Computed values

the gas-phase ion-pair formation e⁻ + HOCO → CO⁺ + OH⁻ + e⁻, parent molecule: hydroxyformyl radical by PBE0-D3(BJ)//ωB97X-D3(BJ) (remark: not checked against measurements) -> minimum energy thermochemically required for the reaction at 0 K 13.79 eV
gas-phase ion-pair dissociation e⁻ + B₂Br₄ → BBr₂BBr⁺ + Br⁻ + e⁻, parent molecule: diboron tetrabromide by PBE0-D3(BJ)//ωB97X-D3(BJ) (remark: not checked against measurements) -> minimum energy thermochemically required for the reaction at 0 K 8.14 eV